rev-vdW-DF2//r2SCAN+rVV10 run on AlF3/α-AlF3(01-12) with one AlF3 unit added, reaction Al* + 3 F* + 2 NH3(g) → AlF(NH2)2(g) + 2 HF(g) at the added Al atom (originally bonded to 5 F), surface unit cell of 1.92 nm² (remark: r2SCAN+rVV10 missed its lab check on which materials etch) finished: energy of the overall reaction per atom removed = 4.68 eV
DFT (PBEsol) run on Al3Nb (I4/mmm), D0₂₂, (010)[100] shear, other stress components relaxed (remark: the same calculation in r2SCAN missed its lab check) finished: ideal shear strength (first maximum of the true stress) = 25.0 GPa
DFT-LDA run on polar Pca2₁ phase of HfO2 with 6.25 cat.% Sc and 6.25 cat.% V, zero stress, single Hf28Sc2V2O64 SQS cell, homogeneous polarization switching with polar and spacer layers interchanged (remark: not checked against measurements; another path to the same state is lower) finished: polarization switching barrier = 91.0 meV per formula unit
HSE06 on r2SCAN geometries run on amorphous Ga-Zn mixed oxide with a molar Ga-to-Zn ratio of 1:1, O atom (bonded to 1 Ga and 3 Zn; 2.85 Å from the defect) at an O vacancy with one H 3.9 Å away (charge -1; as H on metal; the missing O was bonded to 3 Ga; the metals nearest to the vacant site are Ga at 1.3 Å, Ga at 1.5 Å, Zn at 1.8 Å, Zn at 3.2 Å and Zn at 3.3 Å) (remark: such values missed their lab check; a learned potential made the glass; metals trap two of the electrons) finished: nuclear quadrupole coupling constant C_Q of ¹⁷O = 3.05 MHz
r2SCAN on r2SCAN+rVV10 geometries run on fluorinated monoclinic HfO2(-111), with 18.3 F per nm², F atom (in F3S, which has no bond to the surface; bonded to S; one of 3 alike) of reacted SF4 (split into F3S (with no bond to the surface) and F (on Hf)), coverage 0.76 per nm² (remark: the surface is metastable, as it has a lower form; other products may be lower) finished: ground-state q_Bader(F) = -0.65 e, Bader atomic charge q(F) in the core-hole final state, hole charge counted = 0.05 e, increase in the adsorbate's Bader electron population with the core hole (an overestimate of the charge transfer) = 0.20, spread of initial-state F 1s binding-energy shifts over like sites (maximum minus minimum) = 0.39 eV
r2SCAN+rVV10 run on polar Pca2₁ phase of HfO2 with 6.25 cat.% Al and 6.25 cat.% Nb, in-plane cell vectors of the polar phase's (001) plane scaled by -2% biaxial strain, own orientation of lowest energy, one special quasi-random Hf28Al2Nb2O64 cell finished: average effective coordination number of O = 3.3, average bond length lav of O = 2.105 angstrom
HSE06 on r2SCAN geometries run on non-crystalline In–Ga–Zn oxide with [In]:[Ga]:[Zn] = 2:3:1, 12 Zn atoms, pristine, quenched model 6 (remark: such values missed their lab check; a learned potential made the glass) finished: overall mean magnitude of the ⁶⁷Zn NMR quadrupolar coupling C_Q = 23.7 MHz, magnitude of the ⁶⁷Zn quadrupole coupling constant C_Q averaged over the 9 atoms with 4 O nearest neighbors = 21.9 MHz
ωB97M-V//ωB97X-D3(BJ) run on gas-phase dissociative ionization e⁻ + Mg(NH2)(NHtBu) → Mg(NHtBu)⁺ (rearranged) + NH2 + 2 e⁻ (remark: not checked against measurements) finished: minimum energy thermochemically required for the reaction at 0 K = 10.20 eV
HSE06 hybrid DFT run on 4H-SiC, interstitial Au, 4H polytype, charge +2, spin 1/2, about Cs symmetry, nucleus: Si with 4 C at 1.84 to 1.90 Å, 1 Au at 2.31 Å and 5 Si at 2.40 to 2.49 Å, part of the defect, 3.72 Å from the atom with the most spin (remark: the isotropic part lacks core polarization) finished: isotropic HFCC of ²⁹Si = -14.2 MHz, axial spin-dipolar term b of the ²⁹Si A-tensor (A∥ = a_iso + 2b) = -1.57 MHz
transition-state theory with Eckart tunneling on PW6B95-D3(BJ)//ωB97X-D3(BJ) run on gas-phase ligand exchange Zr(N(CH3)2)4 + BH3 → ZrH(N(CH3)2)3 + BH2N(CH3)2 (remark: not checked against measurements; in ωB97M-V at 300 °C it's limited by collisions, so only an upper bound; a lower saddle may exist; overstated, as the saddle lies below the reactants; the pair may be trapped as a complex) finished: log10 rate constant (cm3 molecule-1 s-1, 100 °C, high-P limit) = -9.2, log10 rate constant (cm3 molecule-1 s-1, 200 °C, high-P limit) = -9.2, log10 rate constant (cm3 molecule-1 s-1, 300 °C, high-P limit) = -9.1, log10 rate constant (cm3 molecule-1 s-1, 400 °C, high-P limit) = -9.1
RPBE//rev-vdW-DF2 run on carbon-depositing step CCHCHC* → CHCHC* + C* on the (111) face of platinum finished: intrinsic activation energy of the surface step, from the adsorbed reactant = 1.85 eV
r2SCAN meta-GGA run on amorphous In-Zn mixed oxide with a molar In-to-Zn ratio of 1:3, O atom (neighbours Zn at 1.92 Å (which has 4 O), Zn at 1.93 Å (4 O), Zn at 1.96 Å (3 O), Zn at 1.97 Å (4 O); 2.51 Å from the defect) at an O vacancy holding two H (charge 0; as two H on metals; the missing O was bonded to 1 In and 3 Zn; nearest metals In at 2.0 Å, Zn at 2.1 Å, Zn at 2.1 Å, Zn at 2.3 Å and In at 3.3 Å) (remark: not checked against measurements; a learned potential made the glass; with the core hole its sign may differ) finished: initial-state O 1s core-level binding energy shift relative to the O average in the defect-free film = -0.50 eV, change in the atom's initial-state O 1s binding energy on introducing the defect = -0.68 eV
HSE06 (partly with r2SCAN force constants) + T-matrix run on diamond (C), interstitial O, charge state q = 0 (remark: not checked against measurements; from a small supercell, whose images affect the defect strongly) finished: frequency of the lowest phonon-scattering resonance, sharp or broad, determined from scattering phase shifts = 4.0 THz
HSE06 hybrid DFT run on Si0.75Ge0.25(001) channel strained to Si with HfO2/SiO2 as gate dielectric, Si atom (bonded to 3 Si at 2.31 to 2.34 Å; 2.8 Å from the defect's centre; 4.7 Å into the Si0.75Ge0.25 from the Si0.75Ge0.25/SiO2 interface at the channel's upper face) at C on Si's site with added H (charge 0; spin moment 1 μB; 3.1 Å into the Si0.75Ge0.25 from the Si0.75Ge0.25/SiO2 interface at the channel's upper face) in a stack (remark: one small model of the interface; the alloy is an ordered stand-in) finished: ground-state intrinsic atomic orbital charge q_IAO of Si = -0.05 e
HSE06 ΔSCF on r2SCAN geometries run on ZrHfO4 (Pc), Sc-H pair (Sc_Hf–H_i), polar orthorhombic phase, Hf and Zr in alternate (001) planes, charge 0, atom: O with 1 H at 0.97 Å, 1 Sc at 2.17 Å, 1 Hf at 2.24 Å and 1 Zr at 2.31 Å, 1.0 Å from the defect (remark: such values missed their lab check) finished: oxygen 1s core-electron binding energy minus its value at the same site in the defect-free lattice = 2.15 eV, O 1s core-level binding energy shift relative to the average over O sites in the perfect crystal = 1.91 eV
r2SCAN meta-GGA run on Nb (Im-3m), Zn on Nb's site finished: net Bader charge of zinc = -0.72 e, Zn site moment, m(Zn) = 0 Bohr magnetons, relaxation volume = -3.6 Å^3, minimum Zn-Nb distance = 2.87 angstrom
r2SCAN meta-GGA run on non-crystalline In–Ga–Zn oxide with [In]:[Ga]:[Zn] = 2:1:1, O atom (bonded to 1 In, 1 Ga and 2 Zn; 2.81 Å from the defect) at an O vacancy with one H 3.1 Å away (charge -1; as H on metal; the missing O was bonded to 1 Ga and 2 Zn; the metals nearest to the vacant site are Zn at 1.6 Å, Ga at 1.6 Å, Zn at 2.2 Å, Zn at 2.6 Å and In at 3.3 Å) (remark: not checked against measurements; a learned potential made the glass; the structure isn't a minimum in HSE06; it may ionize in a larger cell; metals trap two of the electrons, and in HSE06 such forms are almost never as stable as charge +1; without the cell's charged background, about 0.2 eV higher per unit of positive charge; with the core hole its sign may differ) finished: initial-state O 1s core-level binding energy shift relative to the O average in the defect-free film = -0.31 eV, change in the atom's initial-state O 1s binding energy on introducing the defect = -0.22 eV
CCSD(T)//ωB97X-D3(BJ) run on the gas-phase dissociative ionization e⁻ + SiEt(NMe2)2 → SiEt(NMe2)⁺ + NMe2 + 2 e⁻ (remark: not checked against measurements) finished: minimum energy thermochemically required for the reaction at 0 K = 9.77 eV
r2SCAN+rVV10//rev-vdW-DF2 run on the reaction BH2OC(CH3)(CHC(CH3)(O))* → acac* + BH2* on Rh(100), acac: acetylacetonate (remark: the same calculation in rev-vdW-DF2 missed its lab check; a lower, chelated state may have been missed; further bonds break past the saddle) finished: intrinsic activation energy of the surface step, from the adsorbed reactant = 0.78 eV
DFT (PBEsol) run on polar Pca2₁ phase of Hf0.5Zr0.5O2 with 12.5 cat.% Ga and compensating vacancies on 3.12% of O sites, in-plane cell vectors of the polar phase's (111) plane scaled by 0% biaxial strain, own orientation of lowest energy, one special quasi-random Hf14Zr14Ga4O62 cell (remark: not checked against measurements) finished: calculated energy gap (counting any defect levels) = 3.8 eV
r2SCAN on HSE06 geometries run on m-ZrO2, Ge-Nb pair (Ge_Zr–Nb_Zr), charge 0, spin 1/2, about C1 symmetry, nucleus: O with 3 Zr at 2.09 to 2.17 Å, 2.54 Å from the atom with the most spin (remark: this charge is never the stable one; in a test radical the isotropic part was over 25% off the all-electron value) finished: ¹⁷O Fermi contact term = -38.3 MHz, anisotropic part b of the ¹⁷O hyperfine interaction (A∥ = a_iso + 2b) = -5.56 MHz
r2SCAN+rVV10 run on organosilica glass (SiCOH) with Si:CH3 = 3:1 (model composition Si30C10O55H30), reaction Si-CH3 + CH3OH → Si-OCH3 + CH4 of one molecule with one Si-CH3 bond, at one 1.83 Å bond picked for a low product, with the attacked Si bonded to 3 O and 1 C, and the leaving C to 3 H and 1 Si at angles of 110°, 111° and 112° to the bond, in the product (remark: the glass is a bond-switching model) finished: d(Si–O) between the attacked atom and the O from the molecule = 1.61 angstrom
HISS run on As vacancy with added NH near the interface of Al2O3 on As-terminated In0.5Ga0.5As(001), interface 1 (Al2O3 on the upper As-terminated In0.5Ga0.5As(001) face), 1.1 Å into the In0.5Ga0.5As (remark: one site in one model; not checked against measurements) finished: ΔE_pass vs. N2 and H2 molecules, Fermi level at the In0.5Ga0.5As midgap (exothermic < 0) = -1.56 eV, passivation reaction energy (negative if exothermic) from NH3, releasing H2 (Fermi level at mid-gap of In0.5Ga0.5As) = -0.33 eV
r2SCAN + one-dimensional multiphonon theory with HSE06 coupling run on BN (F-43m), Cr dopant on a B site, spin state with total moment 2 μB for defect charge +1 and 3 μB for defect charge 0 (remark: from an extrapolated curve; other routes probably dominate; such values missed their lab check badly, and real capture can be far faster) finished: direct multiphonon electron capture cross-section at 300 K, charge state +1 = 7.5e-21 cm²